DFT results

Crystal; Space group; Case; Functional; Remark; Result
wurtzite AlN; P63mc; complex formed by yttrium incorporated on the aluminum sublattice and a nitrogen vacancy defect, charge +2, spin 1/2, about Cs symmetry, nucleus: N with 4 Al at 1.82 to 1.91 Å, 1.82 Å from the atom with the most spin, mean of 2 alike; DD-PBE0 on HSE06 geometries; -; "¹⁴N isotropic hyperfine coupling constant 5.23 MHz; ¹⁴N anisotropic hyperfine constant b (A∥ = a + 2b) 1.56 MHz; spin density integrated over the atom's Voronoi cell 0.030 electrons"
wurtzite GaN; P63mc; P on N's site next to interstitial Be, charge +1, spin 1/2, about Cs symmetry, nucleus: N with 4 Ga at 1.93 to 1.95 Å, 2.89 Å from the atom with the most spin; DD-PBE0 on HSE06 geometries; this charge is never the stable one; "¹⁴N isotropic hyperfine coupling constant 47.1 MHz; ¹⁴N anisotropic hyperfine constant b (A∥ = a + 2b) 2.95 MHz; e²Qq/h (¹⁴N) -0.19 MHz; spin density integrated over the atom's Voronoi cell 0.072 electrons"
BN; F-43m; vacancy of B next to interstitial H, charge 0, spin 1, about C3v symmetry, nucleus: N with 1 H at 1.02 Å and 3 B at 1.55 Å, 2.76 Å from the atom with the most spin; PBEsol on HSE06 geometries; -; "¹⁴N isotropic hyperfine coupling constant -1.53 MHz; ¹⁴N anisotropic hyperfine constant b (A∥ = a + 2b) -0.22 MHz; e²Qq/h (¹⁴N) 0.03 MHz; spin density integrated over the atom's Voronoi cell 0.008 electrons"